With r²SCAN, we obtain for NpBN (Cmcm) (no spin) a volume of 11.1 Å³ per atom. With SCAN, we obtain for K3MoN3 (Cmcm) a volume of 19.6 Å³ per atom. With r²SCAN, we obtain for CaMg15Si8 (#160) a volume of 21.9 Å³ per atom. Calculations on Ta2NiO4Se2 (#65) with r2SCAN+rVV10 yield a density of 7.69 g/cm³, an energy above competing phases of 93 meV/atom and a cohesive energy of 6.35 eV/atom. With r²SCAN, we obtain for Li7Mn4Te8 (#156) a shear modulus of 13 GPa and a Young's modulus of 36 GPa. Calculations on ScGe3N5 (#11) with r²SCAN yield a density of 5.01 g/cm³, an energy above competing phases of 40 meV/atom and a cohesive energy of 4.97 eV/atom. As measured, BiVO4 (C2/c) has a bulk modulus of 150 GPa. Calculations on bismuth orthovanadate (BiVO4) (#9) with r²SCAN yield a bulk modulus of 58 GPa. Calculations on CuFeGa4O8 (P-1) with r2SCAN+U yield a density of 5.95 g/cm³ and an energy above competing phases of 67 meV/atom.